Computed values

| formula | space group | functional | average plasma frequency [eV] |
|---|---|---|---|
| La2RhI2 | R-3m, #166 | r²SCAN+rVV10, from the Fermi surface | 2.21 |
| NiRuTaTe2 | P2_1, #4 | r²SCAN+rVV10, from the Fermi surface | 1.40 |
| Y2Rh3PtSi4 | Ibam, #72 | r²SCAN, from the Fermi surface | 3.45 |
| NiCoFe2Se8 | P2_1/c, #14 | r²SCAN+rVV10, from the Fermi surface | 0.79 |
| spinel LiCo2O4 | - | r²SCAN, from the Fermi surface | 1.28 |
| Sm3PbN | Pm-3m, #221 | r²SCAN, from the Fermi surface | 4.14 |
| V2Be3B | P63/mmc | r²SCAN, from the Fermi surface | 3.54 |
| Pt5Bi4Te2 | P-3m1, #164 | r²SCAN+rVV10, from the Fermi surface | 4.62 |
| LaPt2Si | Cmcm, #63 | r²SCAN, from the Fermi surface | 4.34 |
| ThPtAsN | P4/nmm, #129 | r²SCAN, from the Fermi surface | 3.99 |
| spinel LiNi2O4 | - | r²SCAN, from the Fermi surface | 1.97 |
| Zr2Fe3Be | P6_3/mmc, #194 | r²SCAN, from the Fermi surface | 1.61 |
| Y2Bi | I4/mmm | r²SCAN, from the Fermi surface | 2.80 |
| LiY4RhSi4 | P2_1/m, #11 | r²SCAN, from the Fermi surface | 1.39 |
| Nb2In2Pb13S3 | P-6m2, #187 | r²SCAN, from the Fermi surface | 5.65 |
| Mn2Th4Sb3N4 | I4/mmm, #139 | r²SCAN, from the Fermi surface | 2.57 |